Simulation summary

| Formula | Symmetry | System | Method | Remark | Result |
|---|---|---|---|---|---|
| monoclinic ZrO2 | P21/c | Mg on Zr's site next to Sc on Zr's site, in its lowest form at each charge | DFT-HSE06 | the pair may not be bound; not checked against measurements | change in defect formation energy at -1.5% volumetric strain under hydrostatic deformation, charge state -3, Fermi level at the VBM 55 meV; change in defect formation energy at +1.5% volumetric strain under hydrostatic deformation, charge state -3, Fermi level at the VBM -9 meV; ΔE<sub>form</sub> (-2% biaxial strain, (001) plane, q = -3, E<sub>F</sub> at VBM) 322 meV; ΔE<sub>form</sub> (+2% biaxial strain, (001) plane, q = -3, E<sub>F</sub> at VBM) -207 meV; ΔE<sub>f</sub> (q = -3, E<sub>F</sub> = E<sub>VBM</sub>) at -1% strain under uniaxial stress along [100] 119 meV; ΔE<sub>f</sub> (q = -3, E<sub>F</sub> = E<sub>VBM</sub>) at +1% strain under uniaxial stress along [100] -114 meV |
| wurtzite gallium nitride | - | complex of a gallium vacancy defect and sulfur incorporated on the nitrogen sublattice, ground-state configuration in each charge state | DFT-HSE06 | the spin is unsure; not checked against measurements | change in defect formation energy at -1.5% volumetric strain under hydrostatic deformation, charge state +1, Fermi level at the VBM 189 meV; change in defect formation energy at +1.5% volumetric strain under hydrostatic deformation, charge state +1, Fermi level at the VBM -200 meV; ΔE<sub>form</sub> (-2% biaxial strain, (001) plane, q = +1, E<sub>F</sub> at VBM) 525 meV; ΔE<sub>form</sub> (+2% biaxial strain, (001) plane, q = +1, E<sub>F</sub> at VBM) -501 meV; change in defect formation energy at -1% strain under uniaxial stress along [100] for charge state +1, most favorable orientation, Fermi level at the VBM 131 meV; change in defect formation energy at +1% strain under uniaxial stress along [100] for charge state +1, most favorable orientation, Fermi level at the VBM -69 meV |
| monoclinic hafnia | P2<sub>1</sub>/c, no. 14 | complex of magnesium incorporated on the hafnium sublattice and magnesium incorporated on the hafnium sublattice, ground-state configuration in each charge state | DFT-HSE06 | not checked against measurements | change in defect formation energy at -1.5% volumetric strain under hydrostatic deformation, charge state -2, Fermi level at the VBM 20 meV; change in defect formation energy at +1.5% volumetric strain under hydrostatic deformation, charge state -2, Fermi level at the VBM 22 meV; ΔE<sub>form</sub> (-2% biaxial strain, (001) plane, q = -2, E<sub>F</sub> at VBM) 84 meV; ΔE<sub>form</sub> (+2% biaxial strain, (001) plane, q = -2, E<sub>F</sub> at VBM) -114 meV; ΔE<sub>f</sub> (q = -2, E<sub>F</sub> = E<sub>VBM</sub>) at -1% strain under uniaxial stress along [100] 94 meV; ΔE<sub>f</sub> (q = -2, E<sub>F</sub> = E<sub>VBM</sub>) at +1% strain under uniaxial stress along [100] -90 meV |
| HfZrO4 | Pc | Sc on Hf's site next to Y on Zr's site, an ordered alloy, in its lowest form at each charge | DFT-HSE06 | not checked against measurements | ΔE<sub>f</sub> (q = 0) at a hydrostatic volume change ΔV/V<sub>0</sub> = -1.5% 220 meV; ΔE<sub>f</sub> (q = 0) at a hydrostatic volume change ΔV/V<sub>0</sub> = +1.5% -215 meV; E<sub>form</sub>(ε<sub>biax</sub> = -2%) − E<sub>form</sub>(ε<sub>biax</sub> = 0), (001) plane, q = 0 266 meV; E<sub>form</sub>(ε<sub>biax</sub> = +2%) − E<sub>form</sub>(ε<sub>biax</sub> = 0), (001) plane, q = 0 -274 meV; formation energy relative to the unstrained crystal at -1% strain under [100] uniaxial stress, defect charge 0 -1 meV; formation energy relative to the unstrained crystal at +1% strain under [100] uniaxial stress, defect charge 0 -2 meV |
| diamond-cubic Ge | Fd-3m | In on Ge's site next to S on Ge's site, in its lowest form at each charge | DFT-HSE06 | - | change in defect formation energy at -1.5% volumetric strain under hydrostatic deformation, charge state +1, Fermi level at the VBM 75 meV; change in defect formation energy at +1.5% volumetric strain under hydrostatic deformation, charge state +1, Fermi level at the VBM -74 meV; ΔE<sub>f</sub> at -2% biaxial strain in the (001) plane, lowest-energy defect orientation, q = +1, E<sub>F</sub> = E<sub>VBM</sub> 216 meV; ΔE<sub>f</sub> at +2% biaxial strain in the (001) plane, lowest-energy defect orientation, q = +1, E<sub>F</sub> = E<sub>VBM</sub> 35 meV; change in defect formation energy at -1% strain under uniaxial stress along [110] for charge state +1, most favorable orientation, Fermi level at the VBM 93 meV; change in defect formation energy at +1% strain under uniaxial stress along [110] for charge state +1, most favorable orientation, Fermi level at the VBM 6 meV |
| beta-gallium(III) oxide | - | complex of hafnium incorporated on the gallium sublattice and beryllium incorporated on the gallium sublattice, ground-state configuration in each charge state | DFT-HSE06 | the supercell may bias an open shell's anisotropy; not checked against measurements | change in defect formation energy at -1.5% volumetric strain under hydrostatic deformation, charge state +1, Fermi level at the VBM 22 meV; change in defect formation energy at +1.5% volumetric strain under hydrostatic deformation, charge state +1, Fermi level at the VBM -25 meV; ΔE<sub>form</sub> (-2% biaxial strain, (001) plane, q = +1, E<sub>F</sub> at VBM) -17 meV; ΔE<sub>form</sub> (+2% biaxial strain, (001) plane, q = +1, E<sub>F</sub> at VBM) 98 meV; ΔE<sub>f</sub> (q = +1, E<sub>F</sub> = E<sub>VBM</sub>) at -1% strain under uniaxial stress along [100] -4 meV; ΔE<sub>f</sub> (q = +1, E<sub>F</sub> = E<sub>VBM</sub>) at +1% strain under uniaxial stress along [100] 6 meV |
| gallium antimonide-I | - | chromium incorporated on the gallium sublattice, ground-state configuration in each charge state | DFT-HSE06 | not checked against measurements | change in defect formation energy at -1.5% volumetric strain under hydrostatic deformation, charge state -1, Fermi level at the VBM 18 meV; change in defect formation energy at +1.5% volumetric strain under hydrostatic deformation, charge state -1, Fermi level at the VBM -19 meV; ΔE<sub>f</sub> at -2% biaxial strain in the (001) plane, lowest-energy defect orientation, q = -1, E<sub>F</sub> = E<sub>VBM</sub> -129 meV; ΔE<sub>f</sub> at +2% biaxial strain in the (001) plane, lowest-energy defect orientation, q = -1, E<sub>F</sub> = E<sub>VBM</sub> -292 meV; change in defect formation energy at -1% strain under uniaxial stress along [110] for charge state -1, most favorable orientation, Fermi level at the VBM -77 meV; change in defect formation energy at +1% strain under uniaxial stress along [110] for charge state -1, most favorable orientation, Fermi level at the VBM -71 meV |
| alpha-quartz silica | P3<sub>2</sub>21, no. 154 | complex of magnesium incorporated on the silicon sublattice and boron incorporated on the silicon sublattice, ground-state configuration in each charge state | DFT-HSE06 | the supercell may bias an open shell's anisotropy; not checked against measurements | change in defect formation energy at -1.5% volumetric strain under hydrostatic deformation, charge state -2, Fermi level at the VBM 20 meV; change in defect formation energy at +1.5% volumetric strain under hydrostatic deformation, charge state -2, Fermi level at the VBM -25 meV; ΔE<sub>form</sub> (-2% biaxial strain, (001) plane, q = -2, E<sub>F</sub> at VBM) 60 meV; ΔE<sub>form</sub> (+2% biaxial strain, (001) plane, q = -2, E<sub>F</sub> at VBM) -122 meV; change in defect formation energy at -1% strain under uniaxial stress along [100] for charge state -2, most favorable orientation, Fermi level at the VBM -25 meV; change in defect formation energy at +1% strain under uniaxial stress along [100] for charge state -2, most favorable orientation, Fermi level at the VBM -78 meV |
| zinc-blende GaAs | F-43m | Os on Ga's site, in its lowest form at each charge | DFT-HSE06 | - | change in defect formation energy at -1.5% volumetric strain under hydrostatic deformation, charge state +1, Fermi level at the VBM -13 meV; change in defect formation energy at +1.5% volumetric strain under hydrostatic deformation, charge state +1, Fermi level at the VBM 14 meV; ΔE<sub>f</sub> at -2% biaxial strain in the (001) plane, lowest-energy defect orientation, q = +1, E<sub>F</sub> = E<sub>VBM</sub> 56 meV; ΔE<sub>f</sub> at +2% biaxial strain in the (001) plane, lowest-energy defect orientation, q = +1, E<sub>F</sub> = E<sub>VBM</sub> 155 meV; change in defect formation energy at -1% strain under uniaxial stress along [110] for charge state +1, most favorable orientation, Fermi level at the VBM 54 meV; change in defect formation energy at +1% strain under uniaxial stress along [110] for charge state +1, most favorable orientation, Fermi level at the VBM 38 meV |
| α-Al2O3 | R-3c | interstitial Rh, in its lowest form at each charge | DFT-HSE06 | the supercell may bias an open shell's anisotropy; not checked against measurements | change in defect formation energy at -1.5% volumetric strain under hydrostatic deformation, charge state +2, Fermi level at the VBM 407 meV; change in defect formation energy at +1.5% volumetric strain under hydrostatic deformation, charge state +2, Fermi level at the VBM -394 meV; ΔE<sub>form</sub> (-2% biaxial strain, (001) plane, q = +2, E<sub>F</sub> at VBM) 743 meV; ΔE<sub>form</sub> (+2% biaxial strain, (001) plane, q = +2, E<sub>F</sub> at VBM) -288 meV; change in defect formation energy at -1% strain under uniaxial stress along [100] for charge state +2, most favorable orientation, Fermi level at the VBM 115 meV; change in defect formation energy at +1% strain under uniaxial stress along [100] for charge state +2, most favorable orientation, Fermi level at the VBM -80 meV |
| 2H-aluminum nitride | - | complex of zinc incorporated on the aluminum sublattice and zinc incorporated on the aluminum sublattice, ground-state configuration in each charge state | DFT-HSE06 | the spin is unsure; not checked against measurements | change in defect formation energy at -1.5% volumetric strain under hydrostatic deformation, charge state +1, Fermi level at the VBM 160 meV; change in defect formation energy at +1.5% volumetric strain under hydrostatic deformation, charge state +1, Fermi level at the VBM -162 meV; ΔE<sub>form</sub> (-2% biaxial strain, (001) plane, q = +1, E<sub>F</sub> at VBM) 272 meV; ΔE<sub>form</sub> (+2% biaxial strain, (001) plane, q = +1, E<sub>F</sub> at VBM) -279 meV; change in defect formation energy at -1% strain under uniaxial stress along [100] for charge state +1, most favorable orientation, Fermi level at the VBM -13 meV; change in defect formation energy at +1% strain under uniaxial stress along [100] for charge state +1, most favorable orientation, Fermi level at the VBM -77 meV |
| diamond cubic Si | Fd-3m | Au on Si's site next to interstitial Li, in its lowest form at each charge | DFT-HSE06 | the spin is unsure | change in defect formation energy at -1.5% volumetric strain under hydrostatic deformation, charge state +1, Fermi level at the VBM 91 meV; change in defect formation energy at +1.5% volumetric strain under hydrostatic deformation, charge state +1, Fermi level at the VBM -89 meV; ΔE<sub>f</sub> at -2% biaxial strain in the (001) plane, lowest-energy defect orientation, q = +1, E<sub>F</sub> = E<sub>VBM</sub> 231 meV; ΔE<sub>f</sub> at +2% biaxial strain in the (001) plane, lowest-energy defect orientation, q = +1, E<sub>F</sub> = E<sub>VBM</sub> 3 meV; change in defect formation energy at -1% strain under uniaxial stress along [110] for charge state +1, most favorable orientation, Fermi level at the VBM 105 meV; change in defect formation energy at +1% strain under uniaxial stress along [110] for charge state +1, most favorable orientation, Fermi level at the VBM 0 meV |
| carbon (C) | Fd-3m, no. 227 | complex of a carbon vacancy and sulfur at a substitutional site, ground-state configuration in each charge state | DFT-HSE06 | - | change in defect formation energy at -1.5% volumetric strain under hydrostatic deformation, charge state -1, Fermi level at the VBM 114 meV; change in defect formation energy at +1.5% volumetric strain under hydrostatic deformation, charge state -1, Fermi level at the VBM -120 meV; ΔE<sub>f</sub> at -2% biaxial strain in the (001) plane, lowest-energy defect orientation, q = -1, E<sub>F</sub> = E<sub>VBM</sub> 85 meV; ΔE<sub>f</sub> at +2% biaxial strain in the (001) plane, lowest-energy defect orientation, q = -1, E<sub>F</sub> = E<sub>VBM</sub> -572 meV; change in defect formation energy at -1% strain under uniaxial stress along [110] for charge state -1, most favorable orientation, Fermi level at the VBM -117 meV; change in defect formation energy at +1% strain under uniaxial stress along [110] for charge state -1, most favorable orientation, Fermi level at the VBM -263 meV |
| magnesium oxide (MgO) | Fm-3m, no. 225 | complex of lithium incorporated on the magnesium sublattice and aluminum incorporated on the magnesium sublattice, ground-state configuration in each charge state | DFT-HSE06 | not checked against measurements | ΔE<sub>f</sub> (q = 0) at a hydrostatic volume change ΔV/V<sub>0</sub> = -1.5% -78 meV; ΔE<sub>f</sub> (q = 0) at a hydrostatic volume change ΔV/V<sub>0</sub> = +1.5% 73 meV; ΔE<sub>f</sub> at -2% biaxial strain in the (001) plane, lowest-energy defect orientation, q = 0 -184 meV; ΔE<sub>f</sub> at +2% biaxial strain in the (001) plane, lowest-energy defect orientation, q = 0 101 meV; change in defect formation energy at -1% strain under uniaxial stress along [110] for charge state 0, most favorable orientation -44 meV; change in defect formation energy at +1% strain under uniaxial stress along [110] for charge state 0, most favorable orientation 27 meV |
| hexagonal La2O3 | P-3m1 | Ge on La's site next to Ge on La's site, in its lowest form at each charge | DFT-HSE06 | not checked against measurements | ΔE<sub>f</sub> (q = 0) at a hydrostatic volume change ΔV/V<sub>0</sub> = -1.5% -57 meV; ΔE<sub>f</sub> (q = 0) at a hydrostatic volume change ΔV/V<sub>0</sub> = +1.5% 25 meV; E<sub>form</sub>(ε<sub>biax</sub> = -2%) − E<sub>form</sub>(ε<sub>biax</sub> = 0), (001) plane, q = 0 -714 meV; E<sub>form</sub>(ε<sub>biax</sub> = +2%) − E<sub>form</sub>(ε<sub>biax</sub> = 0), (001) plane, q = 0 439 meV; change in defect formation energy at -1% strain under uniaxial stress along [100] for charge state 0, most favorable orientation -65 meV; change in defect formation energy at +1% strain under uniaxial stress along [100] for charge state 0, most favorable orientation 11 meV |
| zinc-blende ZnSe | F-43m, no. 216 | zinc vacancy defect, ground-state configuration in each charge state | DFT-HSE06 | not checked against measurements | change in defect formation energy at -1.5% volumetric strain under hydrostatic deformation, charge state -1, Fermi level at the VBM -67 meV |
| beta-silicon nitride | - | complex of magnesium incorporated on the silicon sublattice and carbon incorporated on the silicon sublattice, ground-state configuration in each charge state | DFT-HSE06 | not checked against measurements | change in defect formation energy at -1.5% volumetric strain under hydrostatic deformation, charge state -2, Fermi level at the VBM 118 meV; change in defect formation energy at +1.5% volumetric strain under hydrostatic deformation, charge state -2, Fermi level at the VBM -135 meV; ΔE<sub>form</sub> (-2% biaxial strain, (001) plane, q = -2, E<sub>F</sub> at VBM) 254 meV; ΔE<sub>form</sub> (+2% biaxial strain, (001) plane, q = -2, E<sub>F</sub> at VBM) -465 meV; change in defect formation energy at -1% strain under uniaxial stress along [100] for charge state -2, most favorable orientation, Fermi level at the VBM -75 meV; change in defect formation energy at +1% strain under uniaxial stress along [100] for charge state -2, most favorable orientation, Fermi level at the VBM -164 meV |
| rutile germania | P4<sub>2</sub>/mnm, no. 136 | complex of an oxygen vacancy defect and silicon incorporated on the germanium sublattice, ground-state configuration in each charge state | DFT-HSE06 | not checked against measurements | ΔE<sub>f</sub> (q = 0) at a hydrostatic volume change ΔV/V<sub>0</sub> = -1.5% -26 meV; ΔE<sub>f</sub> (q = 0) at a hydrostatic volume change ΔV/V<sub>0</sub> = +1.5% 9 meV; E<sub>form</sub>(ε<sub>biax</sub> = -2%) − E<sub>form</sub>(ε<sub>biax</sub> = 0), (001) plane, q = 0 208 meV; E<sub>form</sub>(ε<sub>biax</sub> = +2%) − E<sub>form</sub>(ε<sub>biax</sub> = 0), (001) plane, q = 0 -300 meV; formation energy relative to the unstrained crystal at -1% strain under [100] uniaxial stress, defect charge 0 34 meV; formation energy relative to the unstrained crystal at +1% strain under [100] uniaxial stress, defect charge 0 -38 meV |
| c-boron nitride | - | complex of sulfur incorporated on the nitrogen sublattice and carbon incorporated on the boron sublattice, ground-state configuration in each charge state | DFT-HSE06 | not checked against measurements | change in defect formation energy at -1.5% volumetric strain under hydrostatic deformation, charge state +1, Fermi level at the VBM 355 meV; change in defect formation energy at +1.5% volumetric strain under hydrostatic deformation, charge state +1, Fermi level at the VBM -347 meV; ΔE<sub>f</sub> at -2% biaxial strain in the (001) plane, lowest-energy defect orientation, q = +1, E<sub>F</sub> = E<sub>VBM</sub> 837 meV; ΔE<sub>f</sub> at +2% biaxial strain in the (001) plane, lowest-energy defect orientation, q = +1, E<sub>F</sub> = E<sub>VBM</sub> -547 meV; change in defect formation energy at -1% strain under uniaxial stress along [110] for charge state +1, most favorable orientation, Fermi level at the VBM 198 meV; change in defect formation energy at +1% strain under uniaxial stress along [110] for charge state +1, most favorable orientation, Fermi level at the VBM -182 meV |
| bixbyite In2O3 | Ia-3 | Ga on In's site next to Mo on In's site, in its lowest form at each charge | DFT-HSE06 | not checked against measurements | change in defect formation energy at -1.5% volumetric strain under hydrostatic deformation, charge state +3, Fermi level at the VBM -98 meV; change in defect formation energy at +1.5% volumetric strain under hydrostatic deformation, charge state +3, Fermi level at the VBM 82 meV; ΔE<sub>f</sub> at -2% biaxial strain in the (001) plane, lowest-energy defect orientation, q = +3, E<sub>F</sub> = E<sub>VBM</sub> -57 meV; ΔE<sub>f</sub> at +2% biaxial strain in the (001) plane, lowest-energy defect orientation, q = +3, E<sub>F</sub> = E<sub>VBM</sub> 168 meV; change in defect formation energy at -1% strain under uniaxial stress along [110] for charge state +3, most favorable orientation, Fermi level at the VBM -49 meV; change in defect formation energy at +1% strain under uniaxial stress along [110] for charge state +3, most favorable orientation, Fermi level at the VBM -10 meV |
| HfSiO4 | I41/amd | F on O's site next to P on Si's site, in its lowest form at each charge | DFT-HSE06 | the pair may not be bound; not checked against measurements | change in defect formation energy at -1.5% volumetric strain under hydrostatic deformation, charge state +2, Fermi level at the VBM 34 meV; change in defect formation energy at +1.5% volumetric strain under hydrostatic deformation, charge state +2, Fermi level at the VBM -36 meV; ΔE<sub>form</sub> (-2% biaxial strain, (001) plane, q = +2, E<sub>F</sub> at VBM) 66 meV; ΔE<sub>form</sub> (+2% biaxial strain, (001) plane, q = +2, E<sub>F</sub> at VBM) -84 meV; change in defect formation energy at -1% strain under uniaxial stress along [100] for charge state +2, most favorable orientation, Fermi level at the VBM -11 meV; change in defect formation energy at +1% strain under uniaxial stress along [100] for charge state +2, most favorable orientation, Fermi level at the VBM -52 meV |